| Compound | Space group | System | Functional | Result |
|---|---|---|---|---|
| L12 TiZn3 | Pm-3m | - | SevenNet-0 (machine-learned potential) | Hill-averaged shear modulus GH 23.50 GPa; VRH Young's modulus 65.60 GPa; C11 139.2 GPa; C12 87.57 GPa; C44 22.07 GPa; polycrystalline Poisson's ratio ν (Hill average) 0.396 |
| iron metagermanate | C2/c | -1.5% (001) biaxial strain | PBE | magnetic moment per atom 0.8 μB per atom |
| NiCoSi2 | Pmm2 | uniaxial strain ∥ [001]: -1% | PBEsol | average DOS within approximately ±0.2 eV of the Fermi level 0.402 states/eV per atom; Fermi velocity averaged over the Fermi surface 3.712 10⁵ m/s; spin polarization near the Fermi level -22.36 %; largest atomic spin magnetic moment 0.277 μ_B; E(ε) − E(0) 1.260 meV atom⁻¹; axial stress under uniaxial loading (tensile positive) -3.575 GPa |
| Sn4S5Se3 | Cm | - | PBEsol | average electron effective mass 0.34 m_0 |